In4As3S [I-42m] by DFT-r2SCAN => plasma frequency 3.4 eV, r.m.s. band velocity at the Fermi level 0.71 ×10⁶ m/s, spin-summed Fermi-level DOS 0.25 per eV per atom, electron–phonon coupling constant λ 0.43, transport EPC parameter 0.44, phonon energy ħω where cumulative λtr(ω) reaches λtr/2 7.3 meV
NiGa2 [I4/mmm] by DFT-r2SCAN => plasma frequency along the a axis 7.2 eV, ωp (E ∥ c) 5.8 eV